Simulation summary

Within LDA, boron nitride (Fmm2, orthorhombic) (uniaxial strain ε = -2.4% along [100]) is found to have a lowest optical-branch frequency at the BZ center (negative for an imaginary mode) of 749.3 cm^-1.